DFT results

Crystal & Case & Functional & Remark & Result \\
\hline
the reaction SiF* + H* → HF* + Si* on Mo(321) & - & optB88-vdW//rev-vdW-DF2 & not checked against measurements & ΔE$_{rxn}$ (species adsorbed separately) 1.47 eV \\
the reaction Ir(C2H4)2(acac)* → Ir(CH3C(O)CC(CH3)O)(C2H4)2* + H* on Ir(211) & acac: acetylacetonate & r2SCAN+rVV10//rev-vdW-DF2 & this method puts whole depositions too far uphill & ΔE$_{rxn}$ (species adsorbed separately) -1.76 eV \\
hydrogenation of the surface acac ligand to Hacac* by H$_2$O*, leaving OH*, on Ru(0001) & Hacac: acetylacetone (enol), acac: acetylacetonate & RPBE//rev-vdW-DF2 & not checked against measurements & ΔE$_{rxn}$ (species adsorbed separately) 0.20 eV \\
COOH* dissociation to CO* and OH* on the silicon-terminated hexagonal MoSi$_2$(10-11) surface & - & optB88-vdW//rev-vdW-DF2 & not checked against measurements; the surface itself rearranges & ΔE$_{rxn}$ (species adsorbed separately) -1.03 eV \\
methyl-functionalized amorphous SiO$_2$ (model of SiOCH) with 2.8 Si-CH$_3$/nm² and 1.4 OH/nm² & reaction RuCpEt(CO)2 → Ru(C5H5)Et(CO)* + CO (RuCpEt(CO)2 = dicarbonyl(cyclopentadienyl)(ethyl)ruthenium) at a full inhibitor layer of (dimethylamino)trimethylsilane (bound by SiMe3(NMe2) + H* → SiC3H9* + C2H7N; 0.7 per nm²), 1.45 nm² cell & rev-vdW-DF2//r2SCAN+rVV10 & not checked against measurements; one patch of a glass that a learned potential made; the slab may have a lower form & energy of the adsorbed products relative to the separated reactants 1.60 eV \\
otherwise Cl-terminated Si(001)-(2×1) & reaction SiCl2(g) → SiCl2* (addition to dangling bonds; the Si atom bridges the two sites) at the two atoms of one dimer (bare Ge and bare Ge), 2.36 nm² cell & RPBE//r2SCAN+rVV10 & not checked against measurements & energy change on going from the separated reactants to the product -0.88 eV \\
the reaction Al(CH3CH(CH2)CH3)3Cl* + Ti(N(CH3)2)2Cl* → Ti(CH3CH(CH2)CH3)(N(CH3)2)2Cl* + Al(CH3CH(CH2)CH3)2Cl* on Al-terminated γ-TiAl(110) & - & optB88-vdW//rev-vdW-DF2 & this method puts whole depositions too far uphill & ΔE$_{rxn}$ (species adsorbed separately) 0.16 eV \\
reaction Co(tmeda)Cl2* + SiI3* → Co(tmeda)Cl* + SiClI3* on Si-terminated CoSi2(111) & tmeda: tetramethylethylenediamine & optB88-vdW//rev-vdW-DF2 & this method puts whole depositions too far uphill & ΔE$_{rxn}$ (species adsorbed separately) 0.09 eV \\
reaction TiH(N(CH3)2)2Cl* → Ti(N(CH3)2)2Cl* + H* on Al-terminated Al3Ti(110) & - & optB88-vdW//rev-vdW-DF2 & this method puts whole depositions too far uphill & ΔE$_{rxn}$ (species adsorbed separately) 0.30 eV \\
clean TiN (100) facet & reaction Hf(OiPr)4 → Hf(OiPr)3* + OiPr* (Hf(OiPr)4 = tetraisopropoxohafnium), 1.78 nm² cell & RPBE//r2SCAN+rVV10 & not checked against measurements & ΔE, separated reactants → adsorbed products, annealed surface 0.92 eV \\
clean (111) surface of bixbyite In$_2$O$_3$ & ligand transfer O* + CCl4 → O-CCl3* + Cl*, which hands Cl to a top In atom (originally bonded to 5 O), 1.78 nm² cell & HSE06-D3(BJ)//r2SCAN+rVV10 & not checked against measurements; the ligand ends on another atom & energy change from the separated reactants to the product -3.09 eV \\
the reaction Rh(acac)(CO)* → Rh(acac)* + CO* on Rh(111) & acac: acetylacetonate & optB88-vdW//rev-vdW-DF2 & this method puts whole depositions too far uphill & ΔE$_{rxn}$ (species adsorbed separately) 0.51 eV \\
the reaction Al(N(CH3)2)F2* → AlF2* + N(CH3)2* on Al-terminated Al3Ta(110) & - & rev-vdW-DF2 & this method puts whole depositions too far uphill & ΔE$_{rxn}$ (species adsorbed separately) 0.73 eV \\
clean AlAs(110) & reaction Sn (adatom) + Al (top layer) → Sn (top layer) + Al (adatom) (an adatom's exchange into the top layer), 1.36 nm² cell & RPBE//r2SCAN+rVV10 & not checked against measurements & net energy change on reaction, ΔE 0.63 eV \\
the reaction SiH2OC(CF3)(CHC(CF3)(O))* → hfac* + SiH2* on Cu(111) & hfac: hexafluoroacetylacetonate & rev-vdW-DF2 & not checked against measurements & ΔE$_{rxn}$ (species adsorbed separately) 0.60 eV \\
a-InGaZnO$_4$ surface, OH coverage 6.9 nm⁻² & etch step *Ga + *OH + HF(g) + NH3(g) → *Ga-F + H2O(g) + NH3(g) (HF turning OH into H2O, with NH3 as the proton's relay, with its F going to Ga), 1.16 nm² cell & HSE06-D3(BJ)//r2SCAN+rVV10 & not checked against measurements; one patch of a glass that a learned potential made; the product is barely a minimum; the surface is metastable, as it has a lower form & reaction energy with products still adsorbed, relative to the separated reactants -1.51 eV; ΔE$_{des}$ for both gaseous products 1.17 eV \\